DFT results

| Compound | Space group | System | Theory | Average nearest-neighbor outward relaxation at the defect site [Å] | Displacement d_max of the most displaced host atom [Å] |
|---|---|---|---|---|---|
| Mg2FePd9 | P4/mmm | neutral antisite magnesium on the palladium sublattice (Mg_{Pd}) (site 3 of 4), supercell of 48 atoms | r2SCAN | 0.011 | 0.121 |
| Li3AlGa2O6 | Cm | neutral oxygen vacancy (V_{O}) (site 3 of 4), supercell of 36 atoms | HSE06 | -0.024 | 0.173 |
| CaHf2Ni9 | R-3m | neutral hafnium vacancy (V_{Hf}), supercell of 36 atoms | r2SCAN | -0.021 | 0.328 |
| BaHgSnS4 | Ama2 | neutral mercury vacancy (V_{Hg}), supercell of 28 atoms | r2SCAN | -0.019 | 0.437 |